Calculated properties

DFT (r2SCAN) run on Zr₄CuP (space group P4/mcc), (1 0 0) face, terminated by a half layer of Cu over Zr finished: work function Φ = 3.66 eV
DFT (r2SCAN) run on Sr2Rh4GaSb3 (space group P-4m2), (101) surface, ending in RhGa over RhSb finished: work function Φ = 4.64 eV
DFT (r2SCAN) run on CoMn₄O₈ (space group C2/m), (1 0 0) face, terminated by 2 O over CoMn₂ finished: work function Φ = 4.28 eV
DFT (r2SCAN) run on WMo3 (space group P4/mmm), (110) surface, ending in WMo3 over WMo3 finished: work function Φ = 4.63 eV
DFT (r2SCAN) run on Sc3IrGa3Ge2 (space group P-62m), (0001) surface, ending in Sc3Ir over Ga3Ge2 finished: work function Φ = 4.04 eV
DFT (r2SCAN) run on Y₃MgAgAu₂Ga₂ (space group Amm2), (0 1 1) face, terminated by Mg over Au finished: work function Φ = 3.86 eV
DFT (r2SCAN) run on ScIr₃B₂ (space group P6/mmm), (10-10) face, terminated by ScIr over B finished: work function Φ = 4.98 eV
DFT (r2SCAN) run on Y2Mo2C3 (space group C2/m), (100) surface, ending in Y over Mo finished: work function Φ = 3.88 eV
DFT (r2SCAN) run on RuAl₂ (space group I4/mmm), (1 1 0) face, terminated by RuAl₂ over RuAl₂ finished: work function Φ = 4.43 eV
DFT (r2SCAN) run on La₃Pd₂ZnIn₃ (space group P-62m), (11-21) face, terminated by a half layer of ZnIn over 2 Pd finished: work function Φ = 3.51 eV
DFT (r2SCAN) run on Sr₂IrSi₃ (space group Fmmm), (0 1 0) face, terminated by a half layer of Sr over IrSi₃ finished: work function Φ = 1.98 eV
DFT (r2SCAN) run on Sr₂NiPt₃Al₄ (space group P-4m2), (1 0 1) face, terminated by a half layer of Sr over PtAl finished: work function Φ = 2.93 eV